DFT results

We ran r2SCAN+rVV10 on monoclinic Na3SbO4 (sodium orthoantimonate) (space group P2/c) and found that its energy gain upon hole self-trapping is 1.00 eV and its single-particle level of the hole polaron measured from the VBM is 2.33 eV. When orthorhombic BaZnOS (barium zinc oxysulfide) (space group Cmcm) is calculated with DFT-r2SCAN (remark: no self-trapped carrier was found), the energy gain upon hole self-trapping is 0.00 eV.